KZr5N6 in P-3m1, no. 164 | r2SCAN | incompressibility: 181 GPa
LuOBr (lutetium oxybromide) in P4/nmm, no. 129 | r2SCAN+rVV10 | incompressibility: 43 GPa
Pr2Ni2O7 in Fd-3m, no. 227 | r2SCAN | incompressibility: 186 GPa
DyFeB4 in Pbam, no. 55 | r2SCAN | incompressibility: 199 GPa
Rb9In5As8 in Ccce, no. 68 | r2SCAN+rVV10 | incompressibility: 23 GPa
GeS2 in Pmc21 | r2SCAN+rVV10 | incompressibility: 24 GPa; vs experiment: GeS2 (amorphous): bulk modulus = 13.5 GPa
Ni3ZnAl2 in P-3m1, no. 164 | r2SCAN | incompressibility: 173 GPa
ilmenite-type lithium niobate in R-3, no. 148 | r2SCAN | incompressibility: 91 GPa; vs experiment: LiNbO3 (trigonal, R3c): bulk modulus = 114.9 GPa (single crystal, 293 K, Hill average of single-crystal constants, adiabatic, resonance)
chalcopyrite ZnGeSb2 | r2SCAN+rVV10 | incompressibility: 55 GPa
BaTa2O6 (barium metatantalate) in Fm-3m, no. 225 | r2SCAN | incompressibility: 216 GPa
Ba3Mn2O8 (barium manganate(V)) in R-3m, no. 166 | r2SCAN+U | incompressibility: 79 GPa
ordered ZnZr0.5Ti0.5N2 in Pc, no. 7 | r2SCAN | incompressibility: 185 GPa